Calculated properties

When LiCuAl$_{10}$O$_{16}$ (space group P2/m, no. 10) is calculated with DFT-PBEsol, the energy of formation is -2.84 eV per atom.

We ran DFT-PBE on Ge2TeS (space group P4/mmm) and found that its highest zone-centre vibration of the computed cell is 125.6 cm⁻¹.

We ran DFT-PBEsol on Cs4Pb4Br11Cl (space group Pm) and found that its density is 5.190 g/cm³, its mean distance to the nearest neighbour is 3.076 Å, its lattice constant a is 9.655 Å, its lattice constant b is 4.539 Å, its lattice constant c is 16.61 Å and its β of the conventional cell is 90.10 °.

When the (100) surface of Hf3Ge2 (space group P4/mbm) (7.1 Å film) is calculated with rev-vdW-DF2, the density of states within about 0.2 eV of the Fermi level is 1.108 states/eV per atom.

We ran PBE+D3(BJ) on Sb$_4$SeS$_2$Te$_3$ (space group P1, no. 1) and found that its mean distance from Se to its 3 nearest neighbours is 2.827 Å.

When a (110)-oriented surface of Ta$_2$WRu (space group P4/mmm, no. 123) (9.0 Å film) is calculated with r2SCAN+SOC (remark: doubtful: it includes the strain energy of another functional's geometry), the surface energy is 3.05 J/m².

We ran DFT-r2SCAN on a (001) film of CaBi$_2$ (about 9 Å thick, with Ba for the outermost Ca) and found that its work function is 2.64 eV.

We ran DFT-PBE on a (11$\bar{2}$0)-oriented surface of wurtzite cuprous chloride (5.7 Å film) and found that its electron affinity is 3.38 eV.

When the (11-20) surface of wurtzite AgBr (space group P63mc) (17.4 Å film) is calculated with DFT-PBE (remark: doubtful: it includes the strain energy of another functional's geometry), the surface energy is 0.09 J/m².

We ran DFT-PBE on NbW (space group Cmmm, no. 65) and found that its density of states within about 0.2 eV of the Fermi level is 0.663 states/eV per atom and its mean Fermi velocity is 7.110 10⁵ m/s.

When a $\mathrm{V_{Zr}}$[0] center in cubic Laves phase ZrW$_2$ (24-atom cell) is calculated with DFT-r2SCAN, the mean outward shift of the defect site's first shell of neighbours is -0.006 Å and the largest shift of a host atom is 0.014 Å.

We ran DFT-PBEsol on germanium(II) sulfide (space group R3m, no. 160) and found that its lattice constant a is 3.759 Å, its lattice constant c is 9.406 Å, its density is 4.532 g/cm³, its mean distance to the nearest neighbour is 2.565 Å and its shortest distance between two atoms is 2.565 Å. In the lab, GeS (amorphous) shows a density of 3.31 g/cm³.